First-principles data

[r2SCAN] low-density a-InGaZnO4 (ρ = 5.24 g/cm³), O atom (bonded to 2 In and 1 Ga; to 1 In and 2 Ga without the defect; 1.96 Å from the defect) at an O vacancy (charge +2; the missing O was bonded to 2 In, 1 Ga and 1 Zn; nearest metals Zn at 1.9 Å, Ga at 2.0 Å, In at 2.3 Å, In at 3.1 Å and In at 3.6 Å) (remark: not checked against measurements; a learned potential made the glass; includes a lasting rearrangement of the glass; without the cell's charged background, about 0.2 eV higher per unit of positive charge; with the core hole its sign may differ): initial-state O 1s core-level binding energy shift relative to the O average in the defect-free film = -0.18 eV, initial-state oxygen 1s core-electron binding energy minus that of the same atom without the defect = -0.43 eV
[r2SCAN] amorphous Ga-Zn mixed oxide with a molar Ga-to-Zn ratio of 1:2, O atom (bonded to 1 Ga and 2 Zn; 2.95 Å from the defect) at interstitial H (charge +1; as a hydroxyl; nearest metals Zn at 2.3 Å, Ga at 2.4 Å, Ga at 2.8 Å, Zn at 3.0 Å and Zn at 3.1 Å) (remark: not checked against measurements; a learned potential made the glass; includes a lasting rearrangement of the glass; without the cell's charged background, about 0.2 eV higher per unit of positive charge; with the core hole its sign may differ): initial-state O 1s core-level binding energy shift relative to the O average in the defect-free film = -0.43 eV, initial-state oxygen 1s core-electron binding energy minus that of the same atom without the defect = 0.17 eV